DFT results

According to DFT-HSE06, the InAl2P2Sb(11-20) surface [P3m1, #156] (4.1-Å-thick slab) (remark: doubtful: it includes the strain energy of another functional's geometry) has a surface energy of 0.42 J/m2.
According to MS0, the (010) surface of Ag2AsSe3 [Imm2] (12.0 Å film) has a density of states within about 0.2 eV of the Fermi level of 0.384 states/eV per atom.
According to HSE06+D3, a freestanding sheet of InAlS3 [C2/m, #12] (2 ML) has an electron affinity of 4.91 eV.
According to SevenNet-0 (machine-learned potential), a neutral F vacancy in Ca3SnF2 [Cmcm] (24-atom cell, from the pure elements) has a formation energy of 5.77 eV.
At the HLE16 level, silicon replacing aluminum in AgAlSe2 [P42/m, #84] (substituted fraction x = 1/8) shows a net spin moment of the cell of 0.992 μB and a largest spin moment on one atom of 0.227 μB.
According to HISS, a freestanding sheet of In3GaSe3S has a calculated widest gap near the Fermi level of 2.687 eV and a calculated gap between filled and empty levels of 2.687 eV.
At the DFT-r2SCAN level, antimony replacing aluminum in Cu2Sb-type MnAlGe (substituted fraction x = 1/8) shows a substitution energy of 1.67 eV.
At the DFT (LDA) level, indium replacing tin in ZrSnS4 [Pmn21, #31] (substituted fraction x = 1/4) (remark: doubtful: it includes the strain energy of another functional's geometry) shows a substitution energy of 0.41 eV.
According to rev-vdW-DF2, ZrSe2 [Pca21, #29] has an electron effective mass of 1.29 m_e.
According to DFT (LDA), the Zr4NiCu(100) surface [I422, #97] (9.8-Å-thick slab) has a work function of 3.41 eV.
According to DFT-r2SCAN, a slab cut parallel to the (001) plane of Pt2NiCu3 (ca. 11 Å thick, in the ordered crystal's own setting, outermost Cu sites occupied by Fe) has a largest spin moment on one atom of 3.467 μB.
At the DFT-r2SCAN level, phosphorus replacing antimony (site 1 of 5) in InGa5AsSb5 [P3m1, #156] (substituted fraction x = 1/20) shows a substitution energy of -0.11 eV.
At the MACE-MPA-0 (machine-learned potential) level, CaMgPt2Al2 [P-3m1, #164] shows a bulk modulus of 66 GPa.
At the DFT-HSE06 level, VMoSi2Ge2 [Aem2, #39] shows a volume of 13.7 Å³/atom.
At the DFT-r2SCAN level, SiSn [Fmmm, #69] shows a lattice constant a of 4.170 Å, a lattice constant b of 9.960 Å and a lattice constant c of 10.98 Å.
At the DFT-r2SCAN level, the (101) surface of SrCoZnP [P4/nmm] (3.5 Å film) (remark: doubtful) shows a surface energy of 0.96 J/m2.
At the DFT-PBEsol level, Ti2NbAl5 [I4/mmm] (remark: without LO-TO splitting) shows a highest zone-center phonon of 339 cm-1.
At the DFT-PBEsol level, a neutral missing germanium atom (site 1 of 2) in Ge3Si3N8 [P3, #143] (28-atom cell, chemical potentials of the pure elements) shows a formation energy of 9.55 eV.
At the AM05 level, zirconium replacing tin in Cu3Au-type Ni3Sn (substituted fraction x = 1/8) (remark: doubtful: it includes the strain energy of another functional's geometry) shows a substitution energy of -0.84 eV.
According to DFT-r2SCAN, Ag2Al5 [I4/mmm, #139] has a density of states within about 0.4 eV of the Fermi level of 0.338 states/eV per atom.
At the DFT-PBEsol level, the (10-10) surface of Be3ZnCd2Se3Te3 [P31m] (6.1 Å film) shows a surface energy of 0.37 J/m2.
At the DFT-HSE06 level, TaVN [P3m1, #156] shows a density of states within about 0.4 eV of the Fermi level of 0.417 states/eV per atom.
At the optB86b-vdW level, lead replacing aluminum (site 2 of 5) in MgLa2Al7 [P-4m2, #115] (substituted fraction x = 1/28) shows a density of states within about 0.4 eV of the Fermi level of 0.485 states/eV per atom.
According to DSH, Hf2SnS2Se4 [P3m1, #156] has a calculated widest gap near the Fermi level of 1.301 eV and a calculated gap between filled and empty levels of 1.301 eV.